Computed values

SevenNet-0 (machine-learned potential) run on tetragonal ReInAl2 (I4/mmm) finished: lowest optical phonon at the zone centre (negative if imaginary) = 83.79 cm⁻¹
PET-MAD-S 1.6 (machine-learned potential) run on cubic TiNbMoCu (F-43m), (001) in-plane biaxial strain of -1% finished: lowest optical phonon at the zone centre (negative if imaginary) = 164.4 cm⁻¹
SevenNet-l3i5 (machine-learned potential) run on rhombohedral CaPbF6 (R-3) finished: lowest optical phonon at the zone centre (negative if imaginary) = -76.54 cm⁻¹
MACE-MPA-0 (machine-learned potential) run on triclinic GaPOS3 (P1) finished: lowest optical phonon at the zone centre (negative if imaginary) = 72.67 cm⁻¹
MACE-MPA-0 (machine-learned potential) run on orthorhombic Ga3AlP3Sb (Amm2), in the unit cell of Ga3AlAs3Sb finished: lowest optical phonon at the zone centre (negative if imaginary) = 62.25 cm⁻¹
PBEsol run on orthorhombic Sn3GeO8 (Pmmm) finished: lowest optical phonon at the zone centre (negative if imaginary) = 84.54 cm⁻¹
PBEsol run on orthorhombic SrO2 (Cmcm), uniaxial strain ε = +0.75% along [001] finished: lowest optical phonon at the zone centre (negative if imaginary) = 103.5 cm⁻¹, mean electronic relative permittivity = 2.863, long-wavelength refractive index (mean over directions) = 1.692
r2SCAN run on InGa4P2Sb3 (I-4m2) finished: lowest optical phonon at the zone centre (negative if imaginary) = 33.91 cm⁻¹
HSE06+D3 run on monoclinic HfZrS4 (P2/m), uniaxial strain ε = -1% along [010] finished: lowest optical phonon at the zone centre (negative if imaginary) = 14.84 cm⁻¹
r2SCAN run on rhombohedral BaTiF6 (R-3m), uniaxial strain ε = -1.2% along [11-20] finished: lowest optical phonon at the zone centre (negative if imaginary) = -42.66 cm⁻¹, mean electronic relative permittivity = 2.538, long-wavelength refractive index (mean over directions) = 1.593
HISS run on orthorhombic ZrTa2C (Cmmm), (001) in-plane biaxial strain of -1% finished: lowest optical phonon at the zone centre (negative if imaginary) = 126.4 cm⁻¹
HISS run on monoclinic MgCu2SiSeTe3 (Cm), (001) in-plane biaxial strain of +2.25% finished: lowest optical phonon at the zone centre (negative if imaginary) = 56.17 cm⁻¹